Computed values

Q: What does DFT (LDA) give for polar orthorhombic (Pca21) Hf$_{0.5}$Zr$_{0.5}$O$_2$ with La on 6.25% of the cation sites and compensating vacancies on 1.56% of the O sites ((111) epitaxial film, biaxial strain of -2%, alloy modelled by one Hf$_{15}$Zr$_{15}$La$_2$O$_{63}$ SQS, spatially uniform switching via a tetragonal structure) (remark: the same calculation in r2SCAN+rVV10 missed its lab check; real films switch at far lower fields)?
A: The intrinsic coercive field for forward switching, from the steepest slope of the energy path is 7.1 MV/cm and the intrinsic E$_c$ from the steepest slope of the path (backward) is 3.1 MV/cm.

Task: estimate the r2SCAN on r2SCAN+rVV10 geometries result for the adsorbed product of the step H2 → H* + H* (H2 dissociates at a bond to H) on adsorbate-free Ru (0001) facet (adsorption density 0.99 nm⁻²) (remark: the product may have lower forms).
Answer: work function with the adsorbate present 5.05 eV

Task: estimate the ωB97X-D3(BJ) result for the ligand redistribution MoCl$_4$(g) + Si$_2$H$_6$(g) → MoHCl$_3$(g) + SiH$_3$SiH$_2$Cl(g).
Answer: r_Mo–H (new bond in product 1) 1.65 Å, Mayer bond order of the first product's new molybdenum–hydrogen bond 0.98, Mo Hirshfeld charge (first product) 0.57 e, newly formed Si–Cl bond distance in product 2 2.06 Å, Mayer bond order (MBO) of the newly formed Si–Cl bond in the second product 1.11 and reaction-site Si charge in product 2 (Hirshfeld partitioning) 0.25 e

Q: What does DFT (r2SCAN) give for an O atom (bonded to 1 Ga and 3 Zn; 3.55 Å from the defect) at interstitial H (charge -1; as H on metal; nearest metals Zn at 1.7 Å, Zn at 1.9 Å, Zn at 2.3 Å, Zn at 2.8 Å and Zn at 3.0 Å) in amorphous ternary oxide containing gallium and zinc in a mole ratio of 1 to 1 (remark: such values missed their lab check; a learned potential made the glass; usually not the lowest form at this charge; includes a lasting rearrangement of the glass)?
A: The ¹⁷O quadrupole coupling constant (C_Q) is -3.24 MHz and the EFG tensor asymmetry is 0.56.

Q: What does rev-vdW-DF2 give for the band of the bend of CH bonded to two C and Hf (the 5th highest in wavenumber of 5 such; 3 modes per cell) at the reacting site before the step O-Hf(C5H5)(NMe2)2* → O-HfH(C5H5)(NMe2)* + MeN=CH2 (earlier: HfCp(NMe2)3 binds at O-H and loses NMe2 as HNMe2) on α-cristobalite SiO$_2$(101) slab bearing 4.9 single silanols (≡Si-OH) per square nanometer of surface (1.6 nm² supercell) (remark: not checked against measurements)?
A: The surface-normal component of the infrared intensity per cell is 38 km/mol.

Q: What does rev-vdW-DF2 give for MoF5 adsorbed on Mo(110) precovered with 7.1 F per nm² (1.12 nm² cell) (remark: this method missed its lab check on clean surfaces; the layer rearranges into a higher form than its reference, and a lower one may exist; it may split as it lands; an adsorbed state may be short-lived)?
A: The ΔE$_{ads}$ relative to the clean surface (positive = weaker adsorption) is 0.68 eV.

Q: What does transition-state theory on r2SCAN-D4//PBE0-D3(BJ) give for the gas-phase reaction InMe2(NEt2) → InHMe2 + EtN=CHMe (remark: not checked against measurements)?
A: The decadic logarithm of k∞ in s⁻¹ at a temperature of 200 °C is 0.7, the decadic logarithm of k∞ in s⁻¹ at a temperature of 300 °C is 3.0 and the decadic logarithm of k∞ in s⁻¹ at a temperature of 400 °C is 4.6.

Task: estimate the DFT (r2SCAN) result for germanium-site lead (Pb$_{\mathrm{Ge}}$) in zinc-blende Ge$_{0.5}$Si$_{0.5}$ in F$\bar{4}$3m (ordered cell, neutral defect).
Answer: separation between the lead atom and each of its 4 nearest silicon atoms 2.58 Å and force constant k of the Pb–Si stretch (4 nearest Si atoms) 7.3 eV/Å²

Task: estimate the DFT (r2SCAN) result for O segregant at the Ti-terminated Mo(110)/TiN(111) coincidence interface (Γ = 1/0.98 atoms/nm², 14:13 interface supercell, twisted by 0.8°, TiN lattice strained 0.2% and -2.7%) (remark: not checked against measurements; an idealized interface, with no sites tried inside the TiN).
Answer: E$_{FS}$^seg, bulk Mo interstitial site to TiN fracture surface (negative if bound) -5.41 eV

Q: What does hybrid DFT (HSE06) give for oxygen vacancy in amorphous In–Ga–Zn–O (In:Ga:Zn = 2:1:2) (mean value for 5 oxygen sites, each adjacent to 1 indium, 1 gallium and 1 zinc atoms) (remark: a learned potential made the glass; not checked against measurements; the RPA puts such levels lower in energy; leaves out sites that trap nothing; some of its traps are shallow in r2SCAN, and may ionise in a larger cell)?
A: The (2+/0) transition level below the conduction band is -0.36 eV.

Q: What does PBE0-D3(BJ)//ωB97X-D3(BJ) give for the gas-phase dissociative ionization e⁻ + Cu(vtms) → Cu⁺ + SiMe3(vinyl) + 2 e⁻ (vtms: vinyltrimethylsilane) (remark: not checked against measurements)?
A: The thermodynamic threshold (T = 0 K) is 8.39 eV.

Task: estimate the transition-state theory on r2SCAN+rVV10 result for one H2 molecule in a-Ga$_2$O$_3$ (bottleneck geometry for a single cell: centre to nearest atom of the empty glass 1.83 Å, ring composition 5 Ga and 5 O, shortest guest–glass separation H···O 1.72 Å) (remark: not checked against measurements; a learned potential made the glass; bonds of the glass change; for the intact gas, which may also react with the glass; uncertain by an order of magnitude or more; a real film may be far more permeable).
Answer: base-10 logarithm of the gas permeability of that cell in mol/(m·s·Pa) at 25 °C in the dilute limit -43.8, base-10 logarithm of the gas permeability of that cell in mol/(m·s·Pa) at 200 °C in the dilute limit -32.7 and base-10 logarithm of the gas permeability of that cell in mol/(m·s·Pa) at 400 °C in the dilute limit -27.2

Task: estimate the HSE06 on r2SCAN geometries result for an In atom (neighbours O at 2.05, 2.07, 2.10, 2.17 and 2.35 Å; nearest metal Zn at 2.91 Å; 4.66 Å from the defect) at interstitial H (charge 0; as H on metal; nearest metals Zn at 1.7 Å, Ga at 2.0 Å, Zn at 3.3 Å, Zn at 3.7 Å and In at 3.7 Å) in low-density amorphous structure of InGaZnO$_4$ at 4.75 grams per cubic centimetre (remark: a learned potential made the glass; the structure isn't a minimum in HSE06; this form is never the stable one in HSE06).
Answer: atomic s spin population ρ$_s$ in the PAW sphere -0.002 electrons, p-electron spin moment of the atom within its PAW sphere -0.002 electrons and atomic d spin population ρ$_d$ within the PAW radius 0.003 electrons

Q: What does DFT (r2SCAN) give for Bi_Nb at the unstable stacking fault along the 1/2[1$\bar{1}$1] slip path on (110) in niobium metal in Im$\bar{3}$m?
A: The Bader charge of Bi at the site nearest the fault plane is -0.92 e, the shortest interatomic distance from Bi at the site adjacent to the fault plane (closest site) is 2.917 Å, the Bader charge of Bi far from the fault is -0.92 e, the d$_{NN}$(Bi) far from the fault is 2.971 Å and the V$_{rel}$ (far from the fault) is 6.2 Å^3.

Task: estimate the HSE06-D3(BJ)//r2SCAN+rVV10 result for the reaction Hf* + 4 F* + 3 Ga(NMe2)3(g) → Hf vacancy + HfF(NMe2)3(g) + 3 GaF(NMe2)2(g) at a top Hf atom (originally bonded to already come out onto the surface, 6.3 Å from its site, and has 6 F) on HfO$_2$($\bar{1}$11) (monoclinic, fluorinated surface, 18.3 F/nm²) (1.31 nm² cell of a rebuilt version of the surface) (remark: r2SCAN+rVV10 missed its lab check on which materials etch; the surface has many rebuilt forms, and lower ones may exist; the surface is metastable, as it has a lower form).
Answer: overall reaction energy, normalised to the number of atoms removed 3.86 eV

Q: What does ωB97M-V without VV10//ωB97X-D3(BJ) give for gaseous Ru(OAc)3 (name: tris(acetato)ruthenium) (remark: not checked against measurements)?
A: The mean electronic polarisability at zero frequency is 18.9 Å^3.

Q: What does TASK on r2SCAN geometries give for germanium-doped P6₃mc GaN with 1.39% substitution on the nitrogen sublattice (6.1×10²⁰ dopant atoms/cm³) (periodically repeated neutral dopants, lattice constants fixed at the undoped r2SCAN values, no SOC) (remark: not checked against measurements)?
A: The calculated E$_g$ (undoped host) is 2.982 eV.

Task: estimate the optB88-vdW//r2SCAN+rVV10 result for the reaction O-H* + HfCp2Me2 → O-Hf(C5H5)Me2* + CpH (HfCp2Me2 = bis(cyclopentadienyl)dimethylhafnium) on amorphous TiO$_2$ with 4.1×10¹⁴ OH/cm² (1.46 nm² surface unit cell) (remark: not checked against measurements; one patch of a glass that a learned potential made).
Answer: reaction energy before product desorption, relative to the separated reactants -1.63 eV, net reaction energy with reactants and products at infinite separation -0.86 eV, overall reaction energy, separated reactants to separated products (annealed surface) -0.96 eV and energy of desorption of the volatile product 0.77 eV

Q: What does RPBE ΔSCF on r2SCAN+rVV10 geometries give for an F atom (in C2F3O2; bonded to C; one of 3 alike) of reacted CF3COOH (split into C2F3O2 (on Ti) and H (on N)) on pristine TiN (100) facet (adsorption density 0.86 nm⁻²) (remark: not checked against measurements; other products may be lower; the hole is probably overscreened in this small cell; a charge-transfer final state, so the main line may lie higher)?
A: The F 1s XPS chemical shift referenced to F bonded to C in the free CF$_3$COOH molecule after addition of the adsorbate-free surface's work function is -2.78 eV.

Task: estimate the r2SCAN+rVV10 result for SF$_6$ on clean Co(0001) (coverage 1.19 per nm², reacted: split into SF4 (on Co) and 2 × F (on Co), 2 S-F bonds opened) (remark: this method missed its lab check; other products may be lower).
Answer: reactive adsorption energy relative to the gas-phase molecule (negative = exothermic) -3.07 eV

Q: What does HSE06 ΔSCF on r2SCAN+rVV10 geometries give for a C atom (bonded to H, C and N; one of 2 alike) of gaseous 1,3-dimethylimidazol-2-ylidene (IMe) (free molecule)?
A: The C 1s core-electron binding energy (CEBE) relative to vacuum after calibration to a single measured line is 290.95 eV and the E$_B$(C 1s) − E$_B$(C 1s of C bonded to 4 H in gas-phase CH$_4$) is 0.11 eV.

Task: estimate the rev-vdW-DF2//r2SCAN+rVV10 result for Si2Cl6 adsorbed on a free monolayer of h-BN (coverage 0.74 per nm², intact) (remark: not checked against measurements).
Answer: E$_{ad}$ (negative values indicate attraction to the surface) -0.44 eV

Q: What does harmonic transition-state theory on optB88-vdW//rev-vdW-DF2 give for the reaction Ti(N(CH3)2)3* → Ti(N(CH3)2)2* + N(CH3)2* on Si-terminated C54-TiSi2(111) (remark: the same calculation in rev-vdW-DF2 missed its lab check on barriers; no saddle, as the path falls straight to the products)?
A: The decadic logarithm of the forward rate coefficient in s⁻¹ at 200 °C is 9.8, the decadic logarithm of the forward rate coefficient in s⁻¹ at 300 °C is 10.2, the decadic logarithm of the forward rate coefficient in s⁻¹ at 400 °C is 10.6 and the lg(k$_{rev}$/s⁻¹) at 300 °C, site-normalised, unit coverages is 8.1.

Q: What does PBE0-D3(BJ) give for the gas-phase reaction Ti(MeCp)(OtBu)3 → Ti(MeCp)(OtBu)2 + OtBu?
A: The d(Ti-O) to the leaving ligand in the reactant is 1.822 Å, the summed Wiberg-Mayer bond order to the departing ligand is 0.92, the relaxed force constant of the breaking bond is 289 N/m, the Σq_Bader over the atoms of the leaving ligand, reactant state is -0.59 e and the ΔE$_{elec}$ for dissociation into unrelaxed fragments is 414 kJ/mol.